DFT results

Crystal; Symmetry; System; Method; Remark; Result; experimental value
SrLaAgSe3; C2/m; +1.5% biaxial strain in the (010) plane, other dimensions held; HSE06; -; theoretical E_gap 1.8 eV; -
Pb2SnSiAs4; I-4; -; sX-LDA; -; theoretical Eg (direct) 0.503 eV; -
ScLuO₃; R3̄c, No. 167; lattice fixed to that of YLuO₃; r2SCAN; -; directionally averaged hole effective mass (harmonic mean) 0.848 mₑ; -
VCrO₂; R3̄m, No. 166; -; SOGGA; not the ground state; magnetic moment 0.7 Bohr magnetons per atom; -
CuIF₆; P3m1, No. 156; -; PET-MAD-S 1.6 (machine-learned potential); -; "frequency of the highest optical mode at Γ in the computed cell 566.1 cm⁻¹; ΔE vs. R3̄ order 39.08 meV atom⁻¹"; -
Ni7Cu2; P-31m; at 12 GPa; v2-sregTM; -; magnetic moment 0.4 Bohr magnetons per atom; -
SrAg₃; R3̄m, No. 166; -; HSE06; -; formation energy -0.2 eV/atom; -
FeAg₂Cu₃Sn₆; P3m1, No. 156; -; PET-OMat-S (machine-learned potential); -; volume 21 Å^3/atom; -
GaSCl; R3m, No. 160; lattice fixed to that of AlSCl; HSE06+D3; -; "elastic constant C33 20.15 GPa; elastic constant C44 3.12 GPa; Poisson's ratio from the Hill-averaged bulk and shear moduli 0.270"; -
CH₃I; P2₁/c, No. 14; -; HSE06+D3(BJ); -; effective mass of electrons 1.74 mₑ; -
LiZr₄In; Cmmm, No. 65; -; PBEsol; -; volume 21 Å^3/atom; -
HfTi2VN4; Cm; -; PBEsol; -; magnetic moment 0.0 Bohr magnetons per atom; -
cubic perovskite barium bismuth oxide; -; under 4 GPa; HSE06; -; electronic DOS in a window of about ±0.2 eV centered on the Fermi energy 0.119 states/eV per atom; -
Na₂GeN₂; C2/m, No. 12; -; HSE06; doubtful; directionally averaged hole effective mass (harmonic mean) 1.837 mₑ; -
TiWMoCo; Imm2, No. 44; +1% [010] uniaxial strain; PBEsol; -; magnetic moment 0.3 Bohr magnetons per atom; -
MnPt₃Ni₄; P4/mmm, No. 123; -; PET-OMat-S (machine-learned potential); not the ground state; "elastic constant C44 104.2 GPa; Poisson's ratio from the Hill-averaged bulk and shear moduli 0.322; isotropic aggregate VP 4.593 km/s; polycrystalline transverse sound velocity 2.353 km/s; Debye temperature (elastic) 333.4 K"; -
CuNbO3; R-3; -; PBEsol; -; effective mass of electrons 2.41 mₑ; -
Ti₃NbMn₄; Fmmm, No. 69; -; r2SCAN; -; volume 13 Å^3/atom; -
Zr₄MoIr₃; I4/mmm, No. 139; -; PBEsol; without LO-TO splitting; highest-frequency Γ mode without LO–TO splitting 271 cm⁻¹; -
Pu2O2S; P-3m1; -; optPBE-vdW; -; highest spin moment of any atom 4.966 μ_B; -
Sr₂PtCoSi₂; P4̄m2, No. 115; -0.8% isotropic strain within the (001) plane; OFR2; -; volume 23 Å^3/atom; -
NiAg₂CuIn₂; P3m1, No. 156; -; MACE-MPA-0 (machine-learned potential); -; formation energy 0.0 eV/atom; -
Co2NiCu5; C2/m; -; EAM (force field); -; lowest zone-center optical phonon frequency (negative if imaginary) -75.12 cm⁻¹; -
disilicon tritelluride (Si₂Te₃); P3̄1m, No. 162; -; HSE06; doubtful: it includes the strain energy of another functional's geometry; formation energy 0.0 eV/atom; Si2Te3 (P-31c): formation enthalpy = -18.3 kcal/mol (mass spectrometry of vapour)